1. TlCeVCl6 in P-31c: r2SCAN+U+rVV10 net magnetic moment μ 0.00 Bohr magnetons per atom
2. monoclinic SrMgUO5 in C2/c, No. 15: r²SCAN volume 15.6 Å³/atom
3. monoclinic Nd2SiO5 in P2_1/c, No. 14: r²SCAN (remark: 4f levels left out) computed Eg^dir 5.40 eV
4. monoclinic Ba3AsP in P2_1/c, No. 14: r2SCAN+rVV10 zz component of the As electric-field-gradient tensor in its principal axis system 5.26 ×10²¹ V/m², As-site field-gradient asymmetry parameter 0.54, absolute value of eQV_zz/h at the arsenic nucleus 39.5 MHz, highest As NQR frequency 20.7 MHz, zz component of the P electric-field-gradient tensor in its principal axis system -1.07 ×10²¹ V/m², P-site field-gradient asymmetry parameter 0.43